{"compound": "BInPSb", "space_group": "R3m, No. 160", "system": "-0.5% uniaxial strain along [0001]", "method": "r²SCAN", "cell length a [Å]": 3.933, "lattice parameter c [Å]": 19.57, "crystallographic density D_x [g/cm^3]": 5.288, "average nearest-neighbour interatomic distance [Å]": 2.196, "minimum first-shell coordination distance d_min of Sb [Å]": 2.389, "longest center-to-vertex distance in the Sb coordination polyhedron [Å]": 2.389}
{"compound": "Al2As2GaP", "space_group": "I-4m2, No. 119", "system": "+1.2% biaxial strain in the (001) plane", "method": "GGA-PBEsol", "cell length a [Å]": 4.013, "lattice parameter c [Å]": 16.57, "crystallographic density D_x [g/cm^3]": 3.791, "average nearest-neighbour interatomic distance [Å]": 2.426, "minimum first-shell coordination distance d_min of As [Å]": 2.453, "longest center-to-vertex distance in the As coordination polyhedron [Å]": 2.456}
{"compound": "scandium indium sulfide ScIn3S6", "space_group": "R3, No. 146", "method": "r²SCAN", "cell length a [Å]": 6.570, "lattice parameter c [Å]": 17.69, "crystallographic density D_x [g/cm^3]": 4.382, "average nearest-neighbour interatomic distance [Å]": 2.562}
{"compound": "AsGa2In3Sb4", "space_group": "R3m, No. 160", "system": "-1.5% uniaxial strain along [0001]", "method": "r²SCAN", "cell length a [Å]": 4.471, "lattice parameter c [Å]": 53.81, "crystallographic density D_x [g/cm^3]": 5.593, "average nearest-neighbour interatomic distance [Å]": 2.659, "minimum first-shell coordination distance d_min of In [Å]": 2.699, "longest center-to-vertex distance in the In coordination polyhedron [Å]": 2.823}